First-principles data

According to SCAN, In7N2P3As2 [No. 44] (remark: doubtful: it includes the strain energy of another functional's geometry) has an E_form of -0.13 eV atom⁻¹.

At the DFT (PBEsol) level, Mn3PtC [P-4m2] shows a density of states within about 0.4 eV of the Fermi energy of 0.736 states/eV per atom and a highest spin magnetic moment among all atomic sites of 2.471 μ_B.

At the r2SCAN meta-GGA level, Ni3Cu3Sn2 [Pm] (-2% uniaxial strain along [100]) shows a distance from Cu to its farthest first-shell neighbor of 2.772 Å and an average lateral strain of 0.760 %.

At the DFT (PBEsol) level, CoPdSbAs [Pmm2] (+1.2% biaxial strain in the (001) plane) shows an E_strain of 2.615 meV atom⁻¹ and an average in-plane stress (tensile positive) of 1.956 GPa.

According to PET-MAD-S 1.6 (machine-learned potential), Bi2P2Se3 [No. 166] (remark: doubtful: it relaxed to a cell whose proportions differ from the given one's by over 8%) has a bulk modulus of 26 GPa.

At the TPSS level, Ir5PdGe2Si [No. 38] (at a pressure of 3 GPa) shows a density of states within about 0.2 eV of the Fermi energy of 0.925 states/eV per atom.

According to DFT (PBE), InGaAl2O6 [No. 146] (-3.6% (0001) biaxial strain, out-of-plane dimension fixed) has a hole effective mass m_h* harmonically averaged over directions of 2.376 m_0.

At the DFT (PBE) level, a sheet of Bi2ScSbSe2Te4 (+6% biaxial strain in its plane) (remark: doubtful) shows an ionization potential (IP) of 5.80 eV.

At the r2SCAN meta-GGA level, KScTi2O6 [No. 25] (remark: doubtful) shows a hole effective mass m_h* harmonically averaged over directions of 2.232 m_0.

According to PBE+U, Y2FeO4 [No. 61] has a cell volume per atom of 13.3 Å³/atom.

In the lab, Cr (Im-3m) shows a shear modulus of 114.72 GPa (298 K, quasi-isotropic), a Young's modulus of 279 GPa (293 K), a C11 of 350 GPa (bcc, single crystal, 298 K), a C12 of 66 GPa (single crystal), a C44 of 101 GPa (bcc, single crystal, 298 K) and a Poisson's ratio of 0.21 (bcc). At the SevenNet-l3i5 (machine-learned potential) level, Cr [Im-3m] shows an isotropic shear modulus μ (Hill approximation) of 87.68 GPa, an E_VRH of 236.1 GPa, an elastic modulus C11 of 342.6 GPa, an elastic modulus C12 of 213.1 GPa, an elastic modulus C44 of 107.4 GPa and a ν_H of 0.346.

According to DFT (PBE), LiAlTi2O6 [P4/mmm] has a volumetric mass density of 3.369 g/cm3, a mean nearest-neighbour (NN) spacing of 2.039 Å, a lattice parameter a of 3.844 Å, a c of 7.527 Å and a ⟨d⟩ from the Ti site to its 6 NNs of 1.923 Å.